Calculated properties

Crystal  Space group  Theory  Result
Y3Au2Al9  Immm  DFT-r2SCAN  ⟨q_Bader⟩(Y) 1.54 e; ⟨q_Bader⟩(Au) -3.09 e; ⟨q_Bader⟩(Al) 0.17 e
CsTlGeTe₃  No. 2  r²SCAN+rVV10  principal component of the electric field gradient at the cesium site 4.50 ×10²¹ V/m²; cesium electric field gradient (EFG) asymmetry parameter 0.28; absolute value of the nuclear quadrupole coupling constant of cesium 0.373 MHz; frequency of the uppermost Cs NQR line 0.079 MHz; principal component of the electric field gradient at the thallium site -9.38 ×10²¹ V/m²; thallium electric field gradient (EFG) asymmetry parameter 0.76
Pt₅Al  No. 65  DFT-r2SCAN  V/N 14.9 Å^3/atom
Ag₂BeSnS₄  No. 121  DFT-r2SCAN  Pugh ratio (K/G) 3.01; speed of longitudinal sound waves 4.55 km s⁻¹; vt 2.18 km s⁻¹; average sound velocity 2.46 km s⁻¹; Debye temp. 264 K; κph,min 0.65 W/(m K)
Cu₃Se₂S  No. 63  DFT-r2SCAN  elastic stiffness constant C44 20.6 GPa; elastic stiffness constant C55 14.9 GPa; elastic stiffness constant C66 20.8 GPa
MgSn  No. 166  DFT-r2SCAN  CIE 1976 lightness 84; CIELAB red-green coordinate a* 6; colour coordinate b* -7; chroma in the CIE L*a*b* colour space 9
yttrium monoxide  No. 164  r²SCAN+rVV10  mean atoms-in-molecules (AIM) basin volume for Y 17.7 Å³; mean atoms-in-molecules (AIM) basin volume for O 15.1 Å³
RbCoCrF₆  No. 12  r²SCAN+U  nearest-neighbour bond length d(Cr–F) 1.90 Å; nearest-neighbour bond length d(Co–F) 1.99 Å; nearest-neighbour bond length d(Rb–F) 2.92 Å
Sc₃Si₂  No. 127  DFT-r2SCAN  λ at the reflectance dip 740 nm; R at the reflectance dip 43 %
NaYbNiWO₆  No. 4  r²SCAN+U  tungsten 5d occupation number per atom 3.0; occupied W 5d band center relative to the valence band maximum -4.56 eV; oxygen 2p occupation number per atom 5.0; occupied O 2p band center relative to the valence band maximum -2.64 eV
ZrCoRhSn  No. 216  DFT-r2SCAN  λ at the reflectance dip 420 nm; R at the reflectance dip 46 %
La₆Zn₅Sb  No. 65  DFT-r2SCAN  computed band gap with SOC 0.00 eV
SrLaTeSe  No. 160  r²SCAN+rVV10  computed band gap with SOC 0.00 eV
MgNi₄P₂  No. 166  DFT-r2SCAN  plasma frequency 5.16 eV; RMS Fermi velocity 4.83 ×10⁵ m/s; product of electrical resistivity ρ and carrier mean free path λ 9.77 ×10⁻¹⁶ Ω m²; lowest free-carrier plasma energy 3.92 eV; maximum plasma frequency 5.67 eV; resistivity scaling figure of merit ρλ for the best axis 8.67 ×10⁻¹⁶ Ω m²
C₁₀H₁₆ClN₃O₃  No. 2  r²SCAN+rVV10  me* 24.00 m0
LaNiAuGa2  P4/nmm  DFT-r2SCAN  principal component of the electric field gradient at the lanthanum site 4.19 ×10²¹ V/m²; lanthanum electric field gradient (EFG) asymmetry parameter 0.00; absolute value of the nuclear quadrupole coupling constant of lanthanum 20.9 MHz; frequency of the uppermost La NQR line 4.47 MHz; principal component of the electric field gradient at the nickel site -1.30 ×10²¹ V/m²; nickel electric field gradient (EFG) asymmetry parameter 0.00
RbLiSnCl4  P21/m  DFT-HSE06  computed minimum direct band gap 4.42 eV; computed band gap with SOC 4.36 eV; computed minimum direct band gap with spin-orbit coupling 4.36 eV
BaAg₂ZrS₄  No. 23  DFT-HSE06  computed E_gap 1.60 eV
LaAu₂GaSi  No. 129  DFT-r2SCAN  formation enthalpy -0.75 eV per atom
Cs₃Rb₃MgCl₈  No. 166  DFT-HSE06  computed minimum direct band gap 5.71 eV; computed band gap with SOC 5.64 eV
Ca₂InMoO₆  No. 14  r²SCAN+U  magnetic moment 0.00 μB/atom
dimolybdenum carbide  No. 58  DFT-r2SCAN  elastic stiffness constant C11 487 GPa; elastic stiffness constant C12 237 GPa; elastic stiffness constant C13 216 GPa; elastic stiffness constant C22 511 GPa; elastic stiffness constant C23 175 GPa; elastic stiffness constant C33 512 GPa
Li3TaO4  Pmn21  DFT-r2SCAN  elastic stiffness constant C44 39.3 GPa; elastic stiffness constant C55 45.8 GPa; elastic stiffness constant C66 33.7 GPa
Mn6Sn2CN  P4/mmm  DFT-r2SCAN  absolute value of the nuclear quadrupole coupling constant of nitrogen 0.375 MHz; frequency of the uppermost N NQR line 0.281 MHz
TlTi₂F₇  No. 65  r²SCAN+U  V/N 13.8 Å^3/atom
La₆SbP₃S₂  No. 12  r²SCAN+rVV10  CIE 1976 lightness 59; CIELAB red-green coordinate a* -2; colour coordinate b* -4; chroma in the CIE L*a*b* colour space 4
NbPdAu  No. 107  DFT-r2SCAN  absolute value of the nuclear quadrupole coupling constant of palladium 24.9 MHz; frequency of the uppermost Pd NQR line 7.48 MHz
Rb2Pu3VO12  C2/m  r²SCAN+U  vanadium 3d occupation number per atom 2.8; occupied V 3d band center relative to the valence band maximum -3.78 eV; oxygen 2p occupation number per atom 4.5; occupied O 2p band center relative to the valence band maximum -2.78 eV
Pd₉AuSn₂  No. 123  DFT-r2SCAN  mean atoms-in-molecules (AIM) basin volume for Pd 15.8 Å³; mean atoms-in-molecules (AIM) basin volume for Au 17.6 Å³; mean atoms-in-molecules (AIM) basin volume for Sn 15.3 Å³
Zr₃GeO  No. 63  DFT-r2SCAN  V/N 16.8 Å^3/atom
zinc tungstate  No. 14  DFT-r2SCAN  me* 0.55 m0
Sc5Ir4In  P4/mmm  DFT-r2SCAN  V/N 17.9 Å^3/atom